Calculated properties

According to DFT (r2SCAN), an In atom (bonded to 5 O; to 6 O without the defect; 2.44 Å from the defect) at an O vacancy (charge +2; the missing O was bonded to 2 In and 2 Ga; nearest metals In at 2.2 Å, Ga at 2.2 Å, Ga at 2.3 Å, In at 2.4 Å and In at 3.0 Å) in a-InGaZnO (In:Ga:Zn = 3:2:1) (remark: such values missed their lab check, which had only other elements; a learned potential made the glass; includes a lasting rearrangement of the glass) has a C_Q(¹¹⁵In) of 154 MHz and an EFG tensor asymmetry of 0.52.